Computed values

We ran GGA-PBEsol on wurtzite AlN with 12.5% Sc on the cation sublattice (0 GPa, Al42Sc6N48 quasirandom supercell, single configuration) (remark: the same calculation in r2SCAN+rVV10 missed its lab check) and found that its optical permittivity perpendicular to c is 4.87 and its optical permittivity along c is 5.13. When the gas-phase reaction SnH3(CF3) → SnH2 + CHF3 is calculated with CCSD(T)//PBE0-D3(BJ) (remark: not checked against measurements), the reaction enthalpy at 298 K is 30.4 kJ/mol.